Calculated properties

α-cristobalite SiO2(101) with a single-silanol density of 4.9 nm⁻², reaction In-O-H* + SiCl4 → In-O-SiCl3* + HCl (next cycle's ligand exchange; following O-H* + InMe3 → O-InMe2* + CH4 and then O-InMe2* + H2O → O-InMe(OH)* + CH4 and then O-InMe(OH)* + H2O → O-In(OH)2* + CH4; the grafted In is bonded to one O and one OH of the surface), cell area 1.63 nm²
functional: r²SCAN+rVV10
remark: other bonds change too; the starting surface has a lower form
zero-point correction to the activation barrier (from an intermediate): -0.12 eV
zero-point energy of the transition state relative to that of the isolated reactants: 0.02 eV
zero-point energy correction to the reaction energy (separated reactants to separated products): -0.10 eV